Q: What does HSE06-D3(BJ)//r²SCAN+rVV10 give for the reaction O-H* + Pd(acac)2 → O-Pd(acac)* + Hacac (first ligand exchange) on (101) surface of α-cristobalite SiO2 with 4.9 Q³ silanols per nm² (1.63 nm² surface cell) (remark: r2SCAN+rVV10 missed its lab check on barriers)?
A: The E(TS) − E(adsorbed reactants) is 1.14 eV, the energy of the transition state with respect to the infinitely separated reactants is -0.51 eV and the transition-state energy relative to the adsorbed products is 0.39 eV.

Task: estimate the RPBE//r²SCAN+rVV10 result for the reaction AlMe3 → AlMe2* + Me* (dissociative adsorption) on Al(111) clean surface (surface cell area 1.10 nm²) (remark: r2SCAN+rVV10 missed its lab check on barriers).
Answer: surface reaction barrier from the adsorbed reactant, E_act 0.19 eV, TS energy vs. separated reactants 0.35 eV, reverse reaction barrier 0.08 eV and overall reaction barrier, maximum energy rise from any state to a subsequent state 0.35 eV

Task: estimate the ωB97M-V//r²SCAN+rVV10 result for the ligand transfer F* + TiCl4 → Cl* + TiFCl3, which hands Cl to a top Sc atom (originally bonded to 6 F) on ScF3 (100) facet at its site of sixfold coordination (surface unit cell of 1.62 nm²) (remark: r2SCAN+rVV10 missed its lab check on barriers; a higher saddle may lie on the way; a lower path may exist).
Answer: forward activation barrier starting from the adsorbed reactant 0.79 eV, ETS relative to the separated reactants -0.99 eV and ETS − E_products(ads) 0.02 eV

Q: What does rev-vdW-DF2//r²SCAN+rVV10 give for the etch step NF3(g) → 2 F (each on 1 Al) + NF (on 2 Al and 2 O), with the surface's Al-O formed, and Al-O parted (NF3 breaking its N-F bond) on bare a-Al2O3 (1.11 nm² supercell) (remark: not checked against measurements; one patch of a glass that a learned potential made)?
A: The E(TS) − E(adsorbed reactants) is 0.05 eV, the ETS (relative to separated reactants) is -0.32 eV and the activation energy of the reverse reaction is 3.64 eV.

Q: What does r²SCAN+rVV10 give for the etch step Br2(g) → Br (held as an anion, near the surface but with no covalent bond to it) + Br (on a further Si and a further Si), with the surface's Si-Si parted (the first reaction of Br2 near the Si-Si back bond of (*Si)2(*SiH)SiBr) on Si(100)-2×1 with the dangling bond of every dimer atom saturated by one H (1.18 nm² supercell) (remark: this method missed its lab check on barriers; another bond may react more easily)?
A: The E(TS) − E(adsorbed reactants) is 0.37 eV, the ETS (relative to separated reactants) is 0.00 eV, the activation energy of the reverse reaction is 0.05 eV and the effective barrier (largest energy rise from an earlier to a later state along the pathway) is 0.37 eV.

Task: estimate the r²SCAN on r²SCAN+rVV10 geometries result for the reaction Zn-O + H2 → Zn-H + H-O of one molecule with one Zn-O bond in amorphous Zn2SiO4 (at one 3.36 Å bond picked for a low transition state, with the attacked Zn bonded to 3 O, and the leaving O to 1 Si and 2 Zn at angles of 65°, 113° and 139° to the bond) (remark: barely checked against measurements; a learned potential made the glass; other bonds change too; probably about 0.2 eV too low, to judge by coupled cluster on molecules; the search is unsure in glasses with a metal; reducing the cations instead may be far more favourable; the attacked bond doesn't fully break; a higher saddle may lie on the way).
Answer: Ea (from the molecule's lowest state next to the bond) 0.28 eV

Q: What does rev-vdW-DF2//r²SCAN+rVV10 give for the etch step (*Ge)(*Si)(*SiH)GeF + HF(g) → (*Ge)(*SiH)GeF2 + *SiH (HF breaking the Ge-Si back bond) on Si0.5Ge0.5(100)-(2×1), with one H on each dimer atom (at the Ge that starts bonded to F at 1.77, Si at 2.40, Si at 2.46 and Ge at 2.44 Å, whose 2.40 Å bond breaks, 1.22 nm² cell) (remark: r2SCAN+rVV10 missed its lab check on barriers; one random arrangement of the alloy)?
A: The E(TS) − E(adsorbed reactants) is 1.76 eV, the ETS (relative to separated reactants) is 1.24 eV and the activation energy of the reverse reaction is 1.33 eV.

Q: What does RPBE//r²SCAN+rVV10 give for the etch step (*NH)2(*O)SiF + HF(g) → (*NH)2SiF2 + *OH (HF breaking the Si-O back bond, with a neighbouring group of the surface as the proton's relay) on amorphous Si2N2O surface with 1.7 NH2/nm², 3.4 OH/nm² and 3.4 NH/nm² (cleaving the 1.64 Å bond of the Si initially bound to F, O, N and N at 1.59, 1.64, 1.69 and 1.71 Å, respectively, 1.18 nm² slab cell) (remark: r2SCAN+rVV10 missed its lab check on barriers; its edge-sharing tetrahedra may be unusually reactive; one patch of a glass that a learned potential made; one site of one small amorphous model; the surface is metastable, as it has a lower form)?
A: The E(TS) − E(adsorbed reactants) is 1.78 eV, the ETS (relative to separated reactants) is 1.21 eV, the activation energy of the reverse reaction is 1.60 eV and the effective barrier (largest energy rise from an earlier to a later state along the pathway) is 1.78 eV.

Task: estimate the rev-vdW-DF2//r²SCAN+rVV10 result for the reaction O-H* + Zn(acac)2 → O-Zn(acac)* + Hacac (first ligand exchange) on hydroxylated wz-ZnO(0001) with 5.6 bridging OH per nm² (surface cell area 1.08 nm²) (remark: r2SCAN+rVV10 missed its lab check on barriers; crowded by its periodic images; the polar slab has an unscreened field).
Answer: surface reaction barrier from the adsorbed reactant, E_act 1.09 eV, TS energy vs. separated reactants -0.59 eV and reverse barrier (from the adsorbed state) 0.61 eV

Q: What does rev-vdW-DF2 on r²SCAN+rVV10 geometries give for the reaction Si-H + HBr → Si-Br + H2 of one molecule with one Si-H bond in a-Si:H supercell of composition H12Si108 (hydrogen atomic fraction 10%) (one selected 1.49 Å bond with a low TS, the attacked Si bonded to H at 1.49 Å and to Si at 2.37, 2.42 and 2.48 Å, the leaving H bonded to 1 Si) (remark: barely checked against measurements; a learned potential made the glass; other bonds change too; probably about 0.2 eV too low, to judge by coupled cluster on molecules; the highest of 3 saddles; a higher saddle may lie on the way; the gap nearly closes, so one determinant may be unreliable)?
A: The Ea (from the molecule's lowest state next to the bond) is 0.14 eV.

Q: What does RPBE//r²SCAN+rVV10 give for the reaction C2H4(g) → C2H4* (addition to dangling bonds; one C atom bonds to the bare site) at a bare Si atom on 3C-SiC(001)-2×1, otherwise covered with H (H adsorbed on a neighbouring Si atom, 1.52 nm² slab cell) (remark: r2SCAN+rVV10 missed its lab check on barriers)?
A: The surface reaction barrier from the adsorbed reactant, E_act is 0.15 eV, the TS energy vs. separated reactants is 0.28 eV, the reverse reaction barrier is 0.38 eV and the overall reaction barrier, maximum energy rise from any state to a subsequent state is 0.28 eV.

Task: estimate the HSE06-D3(BJ)//r²SCAN+rVV10 result for the etch step (*As)2(*AsH)GaF → the surface without it + GaF(g) (GaF leaving; once the site has reacted with 1 HF) on clean GaAs(110) (1.35 nm² supercell) (remark: not checked against measurements; a spin crossing wasn't calculated; a structure isn't fully relaxed; it's only for a move to another site; its electronic state is in doubt; the saddle may be that of another motion).
Answer: reaction barrier height 2.83 eV and transition-state energy relative to the adsorbed products 1.10 eV